Relaxed structures from a DFT study of these cases:
- an O vacancy with added 2 F near the interface of Al2O3 on As-terminated GaAs(001)
- an O vacancy near the interface of Al2O3 on As-terminated GaAs(001)

They can include metastable forms and reference structures, such as a clean host or a free molecule. Learned potentials proposed many of the starting structures, and made any amorphous part.

A periodic cell (Al56As56F2Ga48H4O77), relaxed in HSE06:
243
Lattice="11.3358 0 0 0 11.3358 0 -0.0883 -0.3394 31.3893" pbc="T T T"
As 9.627 3.482 0.036
As 1.112 6.529 0.244
As 3.626 3.534 0.261
As 7.553 7.342 0.298
As 0.868 0.406 0.37
H 0.05 5.475 0.513
As 10.332 10.048 0.555
As 4.856 10.164 0.746
As 6.556 0.591 0.913
Ga 8.588 5.309 1.376
Ga 11.176 2.543 1.606
Ga 5.387 2.697 1.736
Ga 2.713 5.297 1.673
Ga 0.042 8.089 1.782
Ga 5.908 8.192 1.871
Ga 2.755 11.039 1.877
Ga 8.579 10.963 2.07
As 7.082 3.998 2.981
As 4.242 6.762 3.036
As 1.327 3.878 3.138
As 9.848 6.704 3.103
As 1.442 9.502 3.235
As 4.13 1.19 3.266
As 9.947 1.188 3.278
As 7.149 9.562 3.443
Ga 11.281 5.324 4.542
Ga 5.661 5.351 4.478
Ga 8.42 2.603 4.556
Ga 2.878 8.1 4.602
Ga 0.01 10.998 4.614
Ga 5.612 11.069 4.644
Ga 2.723 2.574 4.667
Ga 8.562 8.07 4.702
As 7.06 1.152 6.009
As 4.237 3.983 5.983
As 9.864 3.957 6.013
As 1.404 6.715 5.986
As 7.037 6.711 6.028
As 4.221 9.596 6.02
As 9.946 9.579 6.042
As 1.381 1.086 6.061
Ga 11.278 2.516 7.428
Ga 5.634 2.56 7.415
Ga 2.824 5.357 7.44
Ga 0.032 8.161 7.425
Ga 5.655 8.192 7.42
Ga 8.489 11.029 7.407
Ga 8.468 5.34 7.46
Ga 2.816 11.014 7.46
As 4.244 1.126 8.84
As 1.389 3.927 8.837
As 9.913 6.775 8.835
As 7.073 9.611 8.832
As 9.885 1.101 8.86
As 7.05 3.935 8.87
As 4.23 6.8 8.853
As 1.405 9.583 8.864
Ga 8.496 8.19 10.247
Ga 2.819 2.532 10.264
Ga 8.47 2.521 10.279
Ga -0.024 5.348 10.255
Ga 5.663 5.4 10.258
Ga 2.821 8.2 10.296
Ga 11.303 10.991 10.259
Ga 5.674 11.055 10.25
As 1.395 1.081 11.642
As 7.095 1.096 11.713
As 4.246 3.998 11.655
As 9.849 3.987 11.685
As 1.396 6.75 11.686
As 7.105 6.78 11.7
As 9.868 9.595 11.7
As 4.251 9.652 11.667
Ga 11.254 2.487 12.983
Ga 5.712 2.622 13.039
Ga 5.704 8.26 13.044
Ga 2.844 5.383 13.126
Ga 11.258 8.121 13.076
Ga 2.838 11.061 13.102
Ga 8.466 5.374 13.218
Ga 8.492 11.008 13.181
As 4.267 1.276 14.411
As 1.383 3.836 14.367
As 1.367 9.545 14.401
As 9.943 1.125 14.511
As 4.344 6.858 14.488
As 7.057 3.924 14.646
As 7.035 9.586 14.606
As 9.901 6.785 14.673
Ga 5.681 -0.091 15.835
Ga 2.844 8.251 15.836
Ga 2.813 2.586 15.923
Ga -0.028 5.106 15.861
Ga 0.1 11.019 15.864
Ga 5.557 5.342 16.021
Ga 8.529 2.459 16.054
Ga 8.533 8.307 16.151
As 1.976 6.152 16.969
As 3.629 10.371 16.96
As 9.597 10.208 17.185
As 1.827 0.729 17.296
As 3.715 4.413 17.399
As 7.029 1.076 17.529
As 10.269 3.516 17.467
As 7.099 6.668 17.573
H 5.953 2.181 17.688
Al 9.104 5.45 18.12
H 1.538 6.45 18.382
F 4.365 8.545 19.238
Al 4.04 10.326 19.282
Al 9.994 9.789 19.462
O 9.648 6.039 19.684
O 5.211 0.188 20.038
O 10.902 8.259 19.951
Al 7.008 6.265 20.07
O 8.325 10.056 20.111
O 2.48 10.321 20.132
Al 7.214 0.081 20.312
O 2.657 1.93 20.314
O 2.281 7.452 20.316
Al 1.192 9.002 20.423
O 0.005 10.608 20.449
Al 1.4 0.54 20.482
O 8.16 1.631 20.522
O 5.38 3.146 20.474
O 7.744 4.662 20.546
O 5.227 6.149 20.538
Al 4.369 1.686 20.623
O 0.193 1.944 20.613
O 0.336 4.646 20.641
Al 4.118 7.568 20.713
O 2.81 4.619 20.832
Al 7.135 3.078 20.912
Al 9.854 4.759 20.944
Al 1.582 5.898 20.88
O 7.84 7.562 20.912
Al 1.481 3.247 20.962
Al 9.659 7.409 21.003
Al 4.535 4.619 21.198
Al 9.909 1.632 21.268
F 5.344 8.874 21.262
Al 7.824 9.156 21.842
O 9.562 3.257 21.987
O 9.603 8.917 22.126
O 7.191 10.893 22.118
O 9.83 6.031 22.199
O 1.05 9.025 22.188
O 1.702 0.56 22.329
O 4.368 1.514 22.382
Al 10.924 10.132 22.398
O 10.092 0.402 22.489
O 3.757 7.55 22.467
O 1.316 6.345 22.581
O 6.939 2.777 22.66
O 1.433 3.406 22.899
O 4.797 4.405 22.892
Al 2.108 7.905 23.035
Al 3.319 0.261 23.091
Al 4.993 8.737 23.125
O 3.911 10.052 23.226
O 6.777 8.533 23.259
Al 8.514 3.008 23.424
Al 5.39 2.45 23.503
Al 1.314 1.77 23.606
Al 1.311 5.021 23.746
Al 7.502 0.157 23.77
Al 9.569 5.881 23.926
O 11.193 10.333 24.19
O 8.607 1.508 24.254
O 5.974 0.806 24.399
O 8.498 4.464 24.351
O 2.709 1.109 24.527
O 8.806 7.338 24.469
Al 10.022 0.385 24.586
O -0.069 1.788 24.637
Al 4.604 4.976 24.61
O 2.767 5.517 24.626
O 8.665 10.387 24.593
O 11.105 5.299 24.69
O 2.04 8.46 24.711
Al 6.747 7.613 24.825
O 4.972 8.15 24.86
O 4.951 3.234 24.982
O 6.298 5.867 25.008
Al 9.119 8.844 25.336
Al 0.772 9.527 25.411
Al 3.576 8.879 25.689
Al 7.504 4.839 25.831
Al 5.552 0.251 26.035
O 4.163 10.505 26.039
Al 2.798 0.518 26.225
O 7.583 8.461 26.263
O 10.72 8.733 26.289
Al -0.028 1.967 26.418
Al 2.756 5.969 26.403
O 10.267 0.52 26.535
O 4.18 4.984 26.5
Al 10.825 5.089 26.526
O 1.729 10.466 26.451
O 8.981 5.567 26.601
Al 4.743 3.324 26.747
O 1.7 1.911 26.833
O 6.943 -0.038 26.948
O 4.438 1.449 26.854
O 3.205 7.64 26.933
O 10.603 3.438 27.015
O 6.569 3.786 26.965
O 1.153 5.567 26.973
Al 7.717 8.383 27.989
Al 11.115 8.671 28.095
Al 10.32 0.296 28.297
O 3.793 3.124 28.429
Al 8.825 5.631 28.375
O 7.425 6.719 28.491
Al 1.708 2.341 28.582
O 10.551 5.508 28.627
O 1.052 7.606 28.649
O 9.408 8.578 28.621
Al 6.933 0.096 28.657
Al 6.814 3.546 28.737
Al 2.966 7.697 28.722
O 0.16 10.312 28.709
Al 4.443 1.367 28.751
O 11.208 1.743 28.754
O 8.477 4.011 28.896
Al 1.054 5.725 28.889
O 5.138 -0.259 29.035
O 6.241 1.9 28.983
O 2.92 5.882 29.046
O 8.789 -0.008 29.125
O 2.653 0.874 29.068
Al 10.547 3.518 29.058
O 1.063 3.883 29.158
O 7.113 9.505 29.23
O 4.837 7.775 29.294
O 5.675 4.848 29.403
O 2.933 9.407 29.373
Al 1.74 10.725 29.537
Al 3.917 4.479 29.614
Al 6.111 6.562 29.737
Al 4.738 9.524 29.748
Al 8.802 9.699 29.956
H 6.846 0.422 30.849

A periodic cell (Al56As56F2Ga48H4O77), relaxed in HSE06:
243
Lattice="11.3358 0 0 0 11.3358 0 -0.0883 -0.3394 31.3893" pbc="T T T"
As 9.627 3.476 0.033
As 1.116 6.518 0.249
As 3.632 3.53 0.259
As 7.556 7.334 0.289
As 0.858 0.39 0.376
H 0.053 5.462 0.508
As 10.327 10.026 0.54
As 4.861 10.153 0.743
As 6.56 0.581 0.916
Ga 8.589 5.297 1.38
Ga 11.171 2.532 1.611
Ga 5.389 2.687 1.742
Ga 2.715 5.281 1.682
Ga 0.043 8.072 1.789
Ga 5.911 8.176 1.869
Ga 2.758 11.021 1.88
Ga 8.581 10.943 2.071
As 7.09 3.978 2.99
As 4.251 6.741 3.042
As 1.331 3.855 3.144
As 9.852 6.683 3.11
As 1.448 9.482 3.24
As 4.136 1.17 3.271
As 9.953 1.164 3.282
As 7.155 9.539 3.445
Ga 5.668 5.328 4.491
Ga 8.428 2.577 4.568
Ga 11.286 5.299 4.553
Ga 2.885 8.076 4.612
Ga 0.018 10.975 4.625
Ga 2.728 2.548 4.677
Ga 8.566 8.047 4.712
Ga 5.618 11.043 4.654
As 7.071 1.121 6.021
As 9.876 3.926 6.028
As 4.248 3.952 5.994
As 1.415 6.684 5.997
As 7.049 6.681 6.043
As 4.234 9.564 6.035
As 1.393 1.056 6.075
As 9.957 9.55 6.052
Ga 5.645 2.526 7.431
Ga 11.291 2.482 7.449
Ga 0.043 8.128 7.439
Ga 5.668 8.156 7.444
Ga 8.501 10.995 7.425
Ga 2.836 5.322 7.457
Ga 8.48 5.307 7.479
Ga 2.829 10.979 7.479
As 4.263 1.086 8.86
As 9.902 1.061 8.881
As 1.407 3.888 8.859
As 7.065 3.896 8.888
As 9.929 6.74 8.854
As 4.247 6.754 8.875
As 1.421 9.541 8.881
As 7.094 9.572 8.855
Ga 2.838 2.487 10.29
Ga 8.485 2.48 10.3
Ga -0.006 5.311 10.277
Ga 5.678 5.35 10.29
Ga 2.837 8.153 10.317
Ga 8.517 8.151 10.279
Ga -0.015 10.946 10.283
Ga 5.694 11.013 10.276
As 1.419 1.028 11.666
As 7.121 1.048 11.741
As 4.268 3.938 11.695
As 9.868 3.945 11.701
As 1.42 6.701 11.715
As 7.122 6.735 11.725
As 9.898 9.549 11.738
As 4.269 9.604 11.685
Ga 11.276 2.443 12.994
Ga 5.731 2.551 13.086
Ga 11.297 8.076 13.118
Ga 5.716 8.212 13.072
Ga 2.86 11.002 13.133
Ga 2.863 5.326 13.163
Ga 8.486 5.326 13.242
Ga 8.52 10.967 13.22
As 1.408 3.761 14.396
As 9.988 1.086 14.542
As 4.294 1.186 14.464
As 4.363 6.804 14.52
As 1.421 9.483 14.46
As 7.053 9.537 14.628
As 7.081 3.872 14.672
As 9.932 6.728 14.694
Ga -0.001 5.04 15.886
Ga 2.88 8.167 15.92
Ga 0.151 10.97 15.901
Ga 5.684 11.147 15.912
Ga 2.847 2.509 15.96
Ga 5.577 5.291 16.047
Ga 8.567 2.423 16.081
Ga 8.549 8.249 16.157
As 1.991 6.064 16.99
As 3.701 10.232 17.132
As 9.576 10.201 17.142
As 1.888 0.648 17.36
As 3.741 4.338 17.417
As 10.28 3.489 17.515
As 7.053 1.044 17.55
As 7.117 6.631 17.569
H 5.977 2.148 17.712
Al 9.138 5.459 18.114
H 1.56 6.36 18.403
F 4.151 7.507 18.714
Al 9.963 9.87 19.426
Al 4.097 10.418 19.48
O 9.671 6.095 19.667
O 10.851 8.351 19.923
O 5.229 0.373 20.066
Al 7.014 6.307 20.062
O 8.313 10.144 20.1
O 2.455 10.4 20.154
Al 7.21 0.187 20.266
O 2.644 2.027 20.309
O 2.139 7.52 20.296
Al 1.387 0.614 20.447
Al 4.018 7.475 20.403
Al 1.142 9.089 20.388
F 4.891 9.102 20.402
O -0.029 10.691 20.422
O 8.166 1.717 20.528
O 5.392 3.262 20.495
Al 4.357 1.831 20.628
O 0.182 2.011 20.613
O 0.309 4.687 20.649
O 7.802 4.72 20.568
O 5.296 6.174 20.623
O 2.81 4.723 20.841
Al 7.141 3.156 20.929
Al 9.817 4.816 20.942
Al 1.524 5.952 20.861
O 7.832 7.649 20.854
Al 1.467 3.312 20.971
Al 9.644 7.475 20.968
Al 4.535 4.701 21.248
Al 9.905 1.704 21.273
Al 7.828 9.239 21.793
O 9.571 3.319 22.018
O 9.581 8.976 22.124
O 7.168 10.952 22.088
O 9.812 6.108 22.184
O 1.012 9.099 22.155
O 1.687 0.637 22.307
O 3.782 7.679 22.252
O 4.333 1.642 22.387
Al 10.9 10.196 22.372
O 10.07 0.462 22.489
O 1.321 6.4 22.569
O 6.938 2.848 22.673
O 1.426 3.468 22.906
O 4.782 4.446 22.935
Al 2.122 7.971 22.905
Al 3.313 0.346 23.045
O 3.974 10.161 23.038
O 6.652 8.544 23.109
Al 4.894 8.754 23.154
Al 8.513 3.069 23.439
Al 5.377 2.542 23.507
Al 1.303 1.825 23.599
Al 7.488 0.231 23.732
Al 1.299 5.089 23.742
Al 9.537 5.949 23.906
O 11.18 10.385 24.172
O 8.6 1.562 24.259
O 5.975 0.886 24.382
O 8.476 4.533 24.357
O 8.721 7.401 24.423
O 2.691 1.128 24.514
Al 10.009 0.431 24.566
O 11.258 1.833 24.633
Al 4.582 5.018 24.644
O 2.756 5.558 24.633
O 2.058 8.484 24.601
O 8.632 10.431 24.556
O 11.079 5.374 24.675
Al 6.705 7.667 24.766
O 4.9 8.202 24.848
O 4.931 3.278 25.008
O 6.266 5.927 25.015
Al 9.085 8.894 25.31
Al 0.769 9.511 25.332
Al 3.48 8.97 25.724
Al 7.484 4.907 25.839
Al 5.581 0.325 26.019
O 4.217 10.562 25.973
Al 2.823 0.519 26.196
O 7.54 8.515 26.228
O 10.712 8.75 26.238
Al -0.039 1.99 26.415
Al 2.734 6.011 26.404
O 1.86 10.338 26.365
O 10.269 0.532 26.518
O 4.157 5.026 26.523
Al 10.809 5.123 26.505
O 8.978 5.623 26.604
O 1.686 1.859 26.836
Al 4.728 3.364 26.766
O 6.961 0.029 26.946
O 4.436 1.482 26.86
O 3.164 7.681 26.93
O 10.601 3.471 26.994
O 6.558 3.839 26.969
O 1.131 5.601 26.968
Al 7.697 8.41 27.955
Al 11.112 8.697 28.056
Al 10.313 0.316 28.284
O 3.765 3.146 28.431
Al 8.82 5.664 28.382
O 7.412 6.748 28.473
Al 1.704 2.35 28.577
O 10.541 5.523 28.647
O 1.031 7.63 28.648
O 9.4 8.609 28.573
Al 6.93 0.127 28.656
O 11.192 1.77 28.736
Al 6.807 3.577 28.739
Al 2.95 7.72 28.724
O 0.179 10.342 28.655
Al 4.434 1.389 28.756
O 8.469 4.041 28.894
Al 1.04 5.746 28.89
O 5.135 -0.238 29.028
O 6.229 1.932 28.986
O 2.904 5.908 29.047
O 8.79 0.008 29.122
O 2.648 0.888 29.08
Al 10.54 3.545 29.059
O 1.06 3.897 29.142
O 7.106 9.524 29.209
O 4.827 7.795 29.281
O 5.657 4.872 29.399
O 2.928 9.428 29.37
Al 3.899 4.501 29.62
Al 1.733 10.741 29.55
Al 6.102 6.585 29.726
Al 4.736 9.543 29.742
Al 8.795 9.707 29.936
H 6.856 0.407 30.852
